DFT results

crystal  symmetry  functional  B0 [GPa]
La4YAg5  P4/mmm  r2SCAN meta-GGA  58
La5YBi6  C2/m  r2SCAN+rVV10  54
ScPdSn4  I4/mcm  r2SCAN meta-GGA  74
V6ZnAl5  Immm  r2SCAN meta-GGA  117
La2Pd6Sb  C2/m  r2SCAN meta-GGA  116
CuSiF6·4H2O  P21/c  r2SCAN+rVV10  26
Y2InN  P63/mmc  r2SCAN meta-GGA  90
Zr6RhSe2  P-62m  r2SCAN meta-GGA  128
TiCrRuGa  F-43m  r2SCAN meta-GGA  181
Ag2Cu(SeO3)2  C2/m  r2SCAN+rVV10  42
P-phase copper(I) tetrathiomolybdate  -  r2SCAN+rVV10  30
Sr3Al2TiO9  P-3m1  r2SCAN meta-GGA  173
Cr2AlB2  Cmmm  r2SCAN meta-GGA  207
Rb2ScSi4O10F  I4/m  r2SCAN meta-GGA  82
Sc3Pd7  C2/m  r2SCAN meta-GGA  150
YPtAl  Pnma  r2SCAN meta-GGA  121